Calculated properties

the gas-phase dissociation ZrPh(OMe)3 → Zr(OMe)3 + Ph; ωB97M-V//ωB97X-D3(BJ) (remark: not checked against measurements); bond dissociation energy at 0 K 3.53 eV
acetylacetone (enol) adsorbed on diamond(111), with one H on each top C atom, coverage 1.14 per nm², intact; r2SCAN+rVV10; shortest nonbonded distance from adsorbate H to surface H 2.32 Å
beta-Si3N4 in P63/m, C on Si's site, net spin 0 μB at charge -2 and 1 μB at charge -3; DD-r2SCAN (remark: one charge is never the lowest (negative U); such values missed their lab check); vertical photoionization energy (electron release from charge -3) 2.95 eV; vertical emission energy if radiative (hole capture at charge -3) 4.00 eV
P42/nmc tetragonal ZrO2 containing 6.25% tin on the metal sites, film constrained in plane to the (111) net of the polar phase, biaxially strained by +2%, own lowest-energy orientation, alloy modeled by one Zr30Sn2O64 SQS; r2SCAN+rVV10 (remark: the tetragonal cell is distorted, and is tetragonal only on average); mean Born effective charge of Sn 4.41 e; mean Born effective charge of Zr 5.38 e; mean Born effective charge of O -2.66 e
melt-quenched amorphous InGaZnO4 (quench rate 3 K/ps), metal atom (of those within 4 Å) whose 1s level changes most at interstitial H (charge +1); HSE06 ΔSCF on r2SCAN geometries (remark: not checked against measurements; a learned potential made the glass; some sites include a lasting rearrangement of the glass); scatter (1σ) of the core-level Ga 2p binding-energy shift (over 8 sites where that is Ga) 0.34 eV; scatter (1σ) of the core-level In 3d binding-energy shift (over 18 sites where that is In) 0.25 eV
diffusion of C along the (11-22)[1-100] symmetric tilt GB in hcp Ru; DFT (PBEsol) (remark: the same calculation in r2SCAN missed its lab check); energy of the substitutional C above the most stable state of C there 2.35 eV; energy of the interstitial C above the most stable state of C there 0.00 eV
the gas-phase silylation TaBr5 + SiHCl3 → Ta(SiCl3)Br4 + HBr; ωB97X-D3(BJ) (remark: an atom bridges the metal and another atom in the product); Ta-Si distance (new bond in the first product) 2.57 Å; Ta-Si Mayer bond order (new bond in the first product) 0.86; Hirshfeld charge on the Ta in the first product 0.38 e
amorphous Ga-Zn-O with Ga:Zn = 2:1, Zn atom (bonded to 4 O; 3.42 Å from the defect) at interstitial H (charge -1; as a hydroxyl; nearest metals Ga at 2.4 Å, Ga at 2.5 Å, Ga at 2.6 Å, Ga at 2.8 Å and Zn at 3.0 Å); LAK on r2SCAN geometries (remark: such values missed their lab check; a learned potential made the glass; metals trap two of the electrons; includes a lasting rearrangement of the glass); quadrupole coupling C_Q of ⁶⁷Zn 24.7 MHz
ordered ZnSe0.25S0.75 in P-43m, phosphorus in an interstitial position, chemically ordered alloy; DD-RSH-CAM (remark: the guest may have taken a host atom's site); distance from the P atom to its nearest neighbour, S (charge +5) 2.04 Å
aminated monoclinic HfO2(001), with 3.8 bridging NH2 and 3.8 bridging OH per nm², then modified (added HF: 5.7 per nm²), recoil ejection of NH3 from the surface, kick along the outward normal to the group NH3 as a whole, which has no covalent bonds to the surface and whose N lies 0.73 Å below the highest atom, 1.06 nm² cell at 0 K, one trajectory after a recoil of 0.6074 eV; r2SCAN molecular dynamics; gain in potential energy (at 20.8 fs) 0.14 eV; gain in potential energy (at 44.8 fs) 0.31 eV; gain in potential energy (at 74.8 fs) 0.41 eV; gain in potential energy (at 113.8 fs) 0.47 eV
TiN in Fm-3m, free-standing 1.84 nm diameter [110] nanowire, 84 atoms per repeat, as Ti42N42; DFT (r2SCAN); share of the bulk's bonds lost in the ideal cut (bonds of up to 2.54 Å) 11 %; share of undercoordinated atoms in the ideal cut 33 %
ordered Hf0.5Zr0.5O2 in Pc, oxygen-site vacancy paired with hafnium-site silicon, O position, neighbour shell 2 Hf + 1 Zr averaging 2.11 Å, spin moment 0 μB at q = 0, 1 μB at q = -1, metastable at q = 0; DFT (r2SCAN) (remark: the host also self-traps holes; such energies were too low in their lab check); vertical emission energy if radiative (hole capture at charge -1) 2.79 eV
bare bixbyite In2O3(111), C atom (bonded to 2 H, O and C) of intact adsorbed EtOH, coverage 0.56 per nm²; r2SCAN ΔSCF on r2SCAN+rVV10 geometries; core-level C 1s binding energy (from the vacuum level of the adsorbate-free surface, calibrated to one measured line) 292.10 eV
tungsten carbide (W2C) in P-31m, vacancy-assisted tin migration, W-site substitutional–vacancy pair, vacancy also on the W site; DFT (r2SCAN) (remark: this method missed its lab check); activation energy of diffusion at a fixed vacancy concentration 2.29 eV
amorphous In-Ga-O with In:Ga = 2:1, In atom (bonded to 6 O; 2.58 Å from the defect) at interstitial H (charge -1; as a hydroxyl; nearest metals Ga at 2.4 Å, In at 2.5 Å, In at 2.6 Å, In at 2.6 Å and In at 2.9 Å); HSE06 on r2SCAN geometries (remark: such values missed their lab check, which had only other elements; a learned potential made the glass; it may ionize in a larger cell; metals trap two of the electrons, and in HSE06 such forms are almost never as stable as charge +1); quadrupole coupling C_Q of ¹¹⁵In 134 MHz
interstitial H in amorphous In-Ga-Zn oxide (In:Ga:Zn = 2:3:1), 174-atom sample no. 6; HSE06 (relaxed in HSE06) + transition-state theory with r2SCAN prefactors (remark: a learned potential made the glass; the activation energy is too high, to judge by measurements); log10 of the diffusivity's Arrhenius prefactor in cm²/s (charge +1, 100 to 400 °C) -1.8